DFT results

crystal & symmetry & system & theory & nearest-neighbor distance averaged over all atoms [Å] & slab thickness between the outermost nuclei [Å] & shortest nearest-neighbor distance [Å] \\
\hline
ZrN & P63/mmc & (10-10) surface, 8.2 Å film & PBEsol & 2.232 & 6.707 & 2.170 \\